the gas-phase dissociative ionization e⁻ + GaH(OMe) → GaH + OCH3⁺ (rearranged) + 2 e⁻ was studied in PBE0-D3(BJ)//ωB97X-D3(BJ) (remark: not checked against measurements), where its thermodynamic threshold energy at 0 K equals 9.62 eV.
Within PBE0-D3(BJ), the gas-phase reaction SnH3Ph → SnH2 + C6H6 (remark: not checked against measurements) is found to have a one-step activation enthalpy at 298 K of 202.8 kJ mol⁻¹ and a ΔS‡ (298 K, 1 bar), one step of -11 J/(mol K).
wurtzite-structure AlN with an overall cation-site Sc fraction of 41.7% and the dopants filling adjacent cation layers along c in turn (stress-free, Al28Sc20N48 cell, single domain) was studied in DFT-LDA, where its e33 piezoelectric coefficient equals 1.97 C/m², its e31 piezoelectric coefficient equals -0.59 C/m², its e15 piezoelectric coefficient equals -0.35 C/m² and its substrate-clamped piezoelectric coefficient (e31,f) equals -1.82 C/m².
Within transition-state theory on HSE06-D3(BJ)//r2SCAN+rVV10, the reaction O-H* + RuCp2 → O-Ru(C5H5)* + CpH (RuCp2 = bis(cyclopentadienyl)ruthenium) at a full inhibitor layer of bis(dimethylamino)dimethylsilane (bound by SiMe2(NMe2)2 + H* → SiC4H12N* + C2H7N; 2.1 per nm²) on a-SiO2 (4.1 OH/nm²) (1.45 nm² cell, gas at 10 Pa) (remark: not checked against measurements; an unconfirmed saddle; one patch of a glass that a learned potential made; the separated products may be too high; the slab has a lower form; with estimated vibrations) is found to have a base-10 logarithm of the per-site net rate in s⁻¹ at 150 °C, assuming no competing reactions of -23.9, a base-10 logarithm of the per-site net rate in s⁻¹ at 250 °C, assuming no competing reactions of -19.5 and a base-10 logarithm of the per-site net rate in s⁻¹ at 350 °C, assuming no competing reactions of -16.4.
Within ωB97M-V//ωB97X-D3(BJ), the gas-phase dissociation Ir(hfac)(CO)2⁺ → Ir(hfac)(CO) + CO⁺ (hfac: hexafluoroacetylacetonato) (remark: not checked against measurements) is found to have a ΔE of dissociation at 0 K of 8.40 eV.
The reaction Cl* + H* → HCl(g) (recombinative desorption) at the two atoms of one dimer (Si-Cl and Ge-H) on otherwise Cl-covered Si(001)-2×1 (2.36 nm² cell) was studied in HSE06-D3(BJ)//r2SCAN+rVV10 (remark: r2SCAN+rVV10 missed its lab check on barriers), where its reaction barrier equals 2.11 eV, its reverse activation barrier measured from the adsorbed final state equals 0.16 eV and its maximum uphill energy along the full pathway through desorption, from any state to any later one equals 2.60 eV.
A Zn atom (bonded to 4 O; 3.82 Å from the defect) at an O vacancy (charge +2; the missing O was bonded to 4 Zn; nearest metals Zn at 2.3 Å, Zn at 2.7 Å, Zn at 2.8 Å, Zn at 3.4 Å and Zn at 3.7 Å) in amorphous Ga-Zn mixed oxide with a molar Ga-to-Zn ratio of 1:5 was studied in r2SCAN meta-GGA (remark: not checked against measurements; a learned potential made the glass; without the cell's charged background, about 0.2 eV higher per unit of positive charge; with the core hole its sign may differ), where its Zn 1s binding energy shift in the initial-state approximation, relative to the Zn mean in the pristine film equals -0.25 eV and its change in the atom's initial-state Zn 1s binding energy on introducing the defect equals 0.28 eV.
Within a mean-field microkinetic model on optB88-vdW//rev-vdW-DF2 (worse than guessing on published processes), Mo growth on Mo(110) by thermal ALD with (EtCp)2MoH2 as the precursor followed by N2H4 as the co-reactant (doses: 10 Pa for 2 s then 100 Pa for 10 s, with 5 s purges) (remark: this model missed its lab check; the precursor already loosens a ligand as it lands; the model has no sink for the precursor's carbon, so any that stays limits growth; saturation is unsure, as dense layers rebuild the surface; no growth of Mo, with solid C favoured; that may be false, as this functional puts deposition too far uphill) is found to have a net growth per cycle (GPC) of Mo at 300 °C of 0.00 atoms/nm² and a net growth per cycle (GPC) of Mo at 400 °C of 0.11 atoms/nm².
The reaction HfCl4 → HfCl3* + Cl* at a full inhibitor layer of 2,2,6,6-tetramethyl-3,5-heptanedione (enol) (bound by Hthd → C11H19O2* + ½ H2; 1.3 per nm²) on pristine Cu(111) (1.48 nm² cell, gas at 10 Pa) was studied in transition-state theory on rev-vdW-DF2//r2SCAN+rVV10 (remark: not checked against measurements; an unconfirmed saddle; includes a rearrangement of the surface; the inhibitors move aside, over an unknown barrier; with estimated vibrations), where its log10 kr (reverse reaction, kr in s⁻¹) at 250 °C equals 9.0 and its log10 of the probability of reaction per gas-surface collision at 250 °C equals 0.0.
Within ωB97M-V/SMD//B3LYP-D4, the first intermediate in the aqueous cleavage of the Si-O bond of Si(OSiH3)2(OCH3)-OSiH3 (a cluster model of SiO2) by acid hydrolysis with H3O⁺ (3 further explicit waters, etchant at 1 mol/L, associative path; at this point: adduct) is found to have a Si-O WBO (bond to leaving group) of 0.72, an IAO atomic charge at the Si centre of 1.88 e and an IAO charge on the leaving O of -1.01 e.
Within r2SCAN+rVV10, a substrate-free film of 5 cation planes cleaved parallel to (111) from a rhombohedral HfO2 crystal (R3) (indexed on a 5.1 × 5.1 × 5.1 Å cell, with 1 × (OH⁻ added on the positive face and H⁺ added on the negative face) per 44 Å² cell, faces named by its polarization as cut) (remark: not checked against measurements; the film left that phase as it relaxed, and what it became depends on the search; sensitive to the arrangement of H) is found to have an E_vac(P+ face) − E_vac(P− face) of 0.54 eV.
The 12 O atoms (those within 4 Å of the defect) at an O vacancy (charge 0; the missing O was bonded to 2 Ga and 2 Zn; nearest metals Zn at 1.6 Å, Ga at 1.6 Å, Zn at 2.2 Å, Ga at 2.3 Å and Ga at 3.2 Å) in amorphous Ga-Zn oxide (Ga:Zn = 5:1) was studied in r2SCAN meta-GGA (remark: not checked against measurements; a learned potential made the glass), where its average initial-state O 1s core-level binding energy shift relative to the same atoms in the defect-free structure equals 0.00 eV.
an N dangling bond with three Ga back bonds close to the interface of Al2O3 on (0001) GaN (1.0 Å into the GaN from interface 2, the N face, (000-1), of GaN against Al2O3, total charge 0, reaction: N• + H2 → N-H + H) was studied in r2SCAN+rVV10 (remark: one path at one site in one model; the start is hardly a minimum; not checked against measurements), where its EIS relative to neutral DB + H2(g) equals 0.35 eV.
a free-standing (100) film of 6 cation layers cut from polar orthorhombic (Pca21) Hf0.5Zr0.5O2 (polar axis c, Hf and Zr in alternate planes, 1×2 cell, bare, doped with 2 N for O and 1 O vacancy per 51 Å² cell, dopants in the middle layers) was studied in r2SCAN+rVV10 (remark: not checked against measurements; the doped film is only metastable; its sign can depend on which middle layer the dopants took), where its change in vacuum level difference upon doping (initially higher-E_vac face minus initially lower-E_vac face) equals -0.21 eV.
Within B2GP-PLYP-D3(BJ)//ωB97X-D3(BJ), the gas-phase ion-pair formation e⁻ + GeCl2(py) → GeCl(py)⁺ + Cl⁻ + e⁻ (py: pyridine) (remark: not checked against measurements) is found to have a thermodynamic threshold energy at 0 K of 6.30 eV.
Within optB86b-vdW on r2SCAN geometries, W in solid solution in Si3 Ti5 in P63/mcm (rich limits set by the pure elements or spontaneous vacancies, ignoring other compounds) (remark: not checked against measurements) is found to have an activation energy for interstitial diffusion at equilibrium under Ti-rich conditions, referenced to the most stable site of 3.05 eV and an activation energy for interstitial diffusion at equilibrium under Si-rich conditions, referenced to the most stable site of 4.29 eV.
Fe-substituted m-phase Hf0.5Zr0.5O2 (P21/c) with a Fe cation fraction of 12.5% and a compensating O-vacancy fraction of 3.12% (stress-free, one quasi-random Hf14Zr14Fe4O62 cell) was studied in r2SCAN+rVV10, where its Bader charge of Fe (average) equals 1.87 e, its Bader charge of Hf (average) equals 2.72 e, its Bader charge of Zr (average) equals 2.67 e and its Bader charge of O (average) equals -1.34 e.
Within r2SCAN meta-GGA, interstitial H near the interface of amorphous Al2O3 on amorphous In3GaZn2O8 (0.5 Å into the amorphous Al2O3 from interface 2, bonded to 1 O at charge +1, bonded to 1 In + 1 Zn at charge -1) (remark: one site in one model; a metastable level in HSE06; the same calculation in HSE06 missed its lab check) is found to have a 0/-1 CTL referenced to the VBM of amorphous In3GaZn2O8 of 0.43 eV.
The etch step (*Ge)SiF3 + HF(g) → *GeH + SiF4(g) (HF breaking the last Si-Ge back bond; once the site has reacted with 2 F2; Ge in place of two of the site's Si neighbours) on mono-F-terminated Si(100)-(2×1) (one F bonded to each dimer atom) (1.18 nm² cell) was studied in HSE06-D3(BJ)//r2SCAN+rVV10 with a ωB97M-V cluster correction (remark: r2SCAN+rVV10 missed its lab check on barriers; a barrierless path may exist; a higher saddle may lie on the way; a lower path may exist; other bonds change too; the saddle covers only a later part of the step), where its Ea from the initial state of the path equals 1.17 eV and its transition state energy with respect to the separated reactants equals 0.62 eV.
Within scalar-relativistic CCSD(T), an isolated pair of neutral Si and Ar atoms (lowest electronic state found, relative to the separate atoms) (remark: not checked against measurements) is found to have an energy relative to the separated atoms at R = 2.8 Å of 0.038 eV.
Ti replacing Al (Ti_Al) in CuAu-I GaAlAs2 (an ordered alloy) was studied in r2SCAN meta-GGA (remark: the spin is unsure), where its no. of unpaired e⁻ (charge +1) equals 0.0, its no. of unpaired e⁻ (charge 0) equals 1, its no. of unpaired e⁻ (charge -1) equals 2, its local magnetic moment on the Ti atom in charge state 0, within its PAW sphere equals 0.85 μ_B and its local magnetic moment on the Ti atom in charge state -1, within its PAW sphere equals 1.41 μ_B.
An O atom (bonded to 2 In and 2 Zn; 3.58 Å from the defect) at an O vacancy holding two H (charge +2; as one H on metal and a hydroxyl; the missing O was bonded to 2 In, 1 Ga and 1 Zn; nearest metals In at 2.0 Å, In at 2.2 Å, Ga at 2.2 Å, Zn at 2.9 Å and Ga at 3.4 Å) in amorphous indium gallium zinc oxide with an atomic ratio of In:Ga:Zn = 3:1:2 was studied in r2SCAN meta-GGA (remark: such values missed their lab check; a learned potential made the glass), where its ¹⁷O QCC (C_Q) equals 2.76 MHz and its asymmetry ηQ of the quadrupole coupling tensor equals 0.47.
the gas-phase reaction Si(SiH3)(NMe2)3 → Si(NMe2)3 + SiH3 was studied in a collision-limit estimate on ωB97M(2)//PBE0-D3(BJ) (remark: not checked against measurements), where its log10 of the upper-bound first-order rate constant (s⁻¹) in the high-pressure limit at 200 °C equals -17.1, its log10 of the upper-bound first-order rate constant (s⁻¹) in the high-pressure limit at 300 °C equals -10.9 and its log10 of the upper-bound first-order rate constant (s⁻¹) in the high-pressure limit at 400 °C equals -6.5.
An In atom (neighbours O at 2.15, 2.20, 2.23, 2.24 and 2.27 Å; H at 1.93 Å; nearest metal In at 3.15 Å; 1.93 Å from the defect) at interstitial H (charge -1; as H on metal; nearest metals In at 1.9 Å, In at 2.0 Å, In at 3.6 Å, In at 3.7 Å and In at 3.7 Å) in amorphous InGaZnO4 of low density (5.53 g/cm³) was studied in r2SCAN ΔSCF (remark: not checked against measurements; a learned potential made the glass; usually not the lowest form at this charge; without the cell's charged background, about 0.2 eV higher per unit of positive charge), where its In 3d core-level shift (CLS) from the mean In binding energy in the pristine film equals -0.19 eV.
the SiC(a) → C(a) + Si(a) step on a RuAl(100) slab with Al termination was studied in RPBE//rev-vdW-DF2, where its activation barrier relative to the adsorbed reactant equals 0.74 eV.
the junction of face-centered cubic iridium (111) with NiSi(010) in the MnP structure (listed from the bottom up, matched at 13:3 surface cells, strained by up to 2.6%, each crystal's close-packed rows turned from the last one's by 3°) was studied in r2SCAN meta-GGA (remark: an idealized interface), where its interlayer spacing between the lower Ir and the upper NiSi equals 2.04 Å, its nearest-neighbour Ir–Si distance from the lower Ir to the upper NiSi equals 2.29 Å and its nearest-neighbour Ir–Ni distance from the lower Ir to the upper NiSi equals 2.48 Å.
An In atom (neighbours O at 2.10, 2.27, 2.35 and 2.48 Å; nearest metal Zn at 3.13 Å; 1.5 Å from the defect) with the most spin in its sphere at an O vacancy (charge +1; the missing O was bonded to 1 In, 1 Ga and 1 Zn; nearest metals In at 1.5 Å, Zn at 2.1 Å, Zn at 2.8 Å, Ga at 3.2 Å and Ga at 3.4 Å) in amorphous indium gallium zinc oxide with an atomic ratio of In:Ga:Zn = 4:2:3 was studied in r2SCAN meta-GGA (remark: not checked against measurements; a learned potential made the glass; this method's Ga and In couplings were 30 to 70% too small in two measured radicals; the isotropic part lacks core polarization; this form is never the stable one in HSE06), where its isotropic hyperfine interaction with the indium-115 nucleus equals 5529 MHz, its weakest principal hyperfine coupling to the indium-115 nucleus equals 5460 MHz, its principal ¹¹⁵In hyperfine coupling constant of intermediate magnitude equals 5462 MHz and its A_max(¹¹⁵In) (hyperfine principal value of largest magnitude) equals 5665 MHz.
splitting of CHCHC* into co-products CHC* and CH* on the (211) face of rhodium was studied in harmonic transition-state theory on RPBE//rev-vdW-DF2, where its log10(k1/s⁻¹), forward step, T = 200 °C equals 0.3, its log10(k1/s⁻¹), forward step, T = 300 °C equals 2.5, its log10(k1/s⁻¹), forward step, T = 400 °C equals 4.1 and its log10(k_rev/s⁻¹) at 300 °C, per site at unit coverages equals -0.4.
Within r2SCAN meta-GGA, aluminum at the coincidence-lattice interface of molybdenum (110) with the nitrogen-terminated (111) face of TiN (one solute atom per 0.98 nm², matched at 14:13 surface cells, rotated by 0.8°, TiN strained by 0.2% and -2.7%) (remark: not checked against measurements; an idealized interface, with no sites tried inside the TiN; the fracture surfaces are metastable) is found to have a free-surface segregation energy in molybdenum, solute on the Mo fracture surface, referenced to a bulk substitutional site (negative if bound) of -1.08 eV.
Within DFT-LDA, P42/nmc-phase ZrO2 whose cation sites are 3.12% Ca and whose O sites are 1.56% vacant, the vacancies compensating the dopant (clamped to the polar phase's (001) plane at 0% biaxial strain, in its own lowest orientation, one quasi-random Zr31CaO63 cell) (remark: not checked against measurements) is found to have a shortest lattice parameter of the pseudocubic cell of 5.020 Å, an intermediate axis length of the pseudocubic unit cell of 5.027 Å and a longest pseudocubic axis of 5.214 Å.
an O vacancy near the interface of monoclinic HfO2(001) on amorphous SiO2 (4.6 Å into the amorphous SiO2 from interface 2, at a site bonded to 2 Si) was studied in HSE06 hybrid DFT (remark: one site in one model; not converged with the cell's size; this method missed its lab check; includes rebonding), where its mass-weighted distortion ΔQ (+2/0) equals 17.4 amu^½ Å.
Within r2SCAN+rVV10, the reaction Si-H + H2O → Si-OH + H2 of one molecule with one Si-H bond in a-SiCN:H with 21 at.% H (modeled as Si46N32C26H28) (at one 1.49 Å bond picked for a low transition state and for a low product, with the attacked Si bonded to 1 H and 3 N, and the leaving H to 1 Si) (remark: barely checked against measurements; the glass is a bond-switching model; this glass's gap and easiest reactions may be those of defects; probably about 0.2 eV too low, to judge by coupled cluster on molecules) is found to have an E(TS) − E(free molecule) − E(empty glass) of 0.75 eV and an Ea (from the molecule's lowest state next to the bond) of 1.45 eV.